Calculated properties

Crystal, Space group, Method, Formation energy [eV atom⁻¹]
rhombohedral La2PI, "R-3m, No. 166", r2SCAN+rVV10, -1.7